According to DFT (r2SCAN), Ba4SiTe2 in I-42d has a B_0 of 27 GPa.

According to DFT (r2SCAN), Hf5SnSb3 in No. 193 has a computed energy gap of 0.00 eV.

At the DFT (r2SCAN) level, Mn2Ga5 in No. 127 shows a B_0 of 83 GPa.

At the DFT (r2SCAN) level, BiZr8Te15 in C2/m shows a mass per unit volume of 6.15 g/cc, an energy relative to the most stable decomposition products of 30 meV per atom, a cohesive energy per atom of 4.40 eV per atom and an electronic density of states at the Fermi level N(E_F) of 0.20 per eV per atom.

At the DFT (r2SCAN) level, Ge2WN4 in No. 194 shows a mass per unit volume of 7.93 g/cc, an energy relative to the most stable decomposition products of -50 meV per atom and a cohesive energy per atom of 5.31 eV per atom.

According to DFT (r2SCAN), AcNi2B2C(112) surface in No. 139 (spin polarisation off) has a work function of 3.02 eV.

At the hybrid DFT (HSE06) level, Fr2Si4O9 in No. 176 shows a computed energy gap of 6.41 eV.

At the DFT (r2SCAN) level, ZrSiO(111) surface in No. 129 shows a work function of 3.13 eV.

At the r2SCAN+rVV10 level, PtZn2Ga in P4/mmm shows a volume of 14.2 A^3/atom.

At the DFT (r2SCAN) level, Ni4SnGe in P21/m shows a shear modulus μ of 46 GPa and an E of 126 GPa.

According to DFT (r2SCAN), the (310) surface of Hf2TaOs in Fm-3m has a work function of 3.36 eV.

According to DFT (r2SCAN), ordered PdSb1.75P0.25 in No. 146 has a net magnetization of 0.00 μB per atom.